4H-SiC, Au<sub>Si</sub>, 4H polytype, charge 0, spin 3/2, on the hexagonal site of Si, about C3v symmetry, nucleus: Si with 4 C at 1.86 to 1.88 Å, 3.11 Å from the atom with the most spin, mean of 3 alike | hybrid DFT (HSE06) | integrated spin magnetization in the atom's Voronoi volume 0.017 electrons | s-orbital spin population in the atom's PAW sphere -0.001 electrons | p contribution to the site's PAW-sphere spin magnetisation -0.003 electrons | integrated d spin density inside the atomic PAW sphere 0.010 electrons